At the r2SCAN+D3(BJ) level, SnH3Cl in Cmc21 (at 4 GPa) shows a lowest optical phonon frequency at Γ (imaginary shown as negative) of 36.18 cm^-1. According to r2SCAN meta-GGA, BaCu2GeS4 in P3121 (at a pressure of 1 GPa) has a relative volume variation of -1.481 %. At the optPBE-vdW level, AlCo4Ga5Ir2 in I4/mmm shows a magnetic moment of 0.09 μB per atom. According to HSE06 hybrid DFT, Al3Ge2PdZr3 in P-62m (remark: doubtful: it includes the strain energy of another functional's geometry) has a heat of formation of -0.78 eV/atom. At the r2SCAN meta-GGA level, Pd2InF8 in C2/m (+1% uniaxial strain along [010], other dimensions held) (remark: without LO-TO splitting) shows a highest Γ-point phonon frequency of 593 cm^-1. According to rVV10, NiPdReSe6 in P312 (keeping the MnNiPdSe6 lattice) has a calculated band gap of 0.00 eV. According to PBE0, Ba2CdF2Te2 in P-4m2 has an average volume per atom of 28.6 Å³/atom. At the HSE06 hybrid DFT level, CuKO2Rb4Se in P4/mmm shows an average volume per atom of 31.0 Å³/atom. At the DFT (PBEsol) level, C4Hf3Zr in I4/mmm shows a room-temperature resistivity of 14.8 μΩ-cm. According to MS1, AgEr2Pd in P4/mmm has an average volume per atom of 21.8 Å³/atom. At the r2SCAN meta-GGA level, AlGa2N3 in P3m1 (remark: without LO-TO splitting) shows a highest Γ-point phonon frequency of 768 cm^-1. According to MS-PBEl, Mo2N2RuTi in Imm2 (remark: doubtful: it includes the strain energy of another functional's geometry) has a heat of formation of -0.36 eV/atom.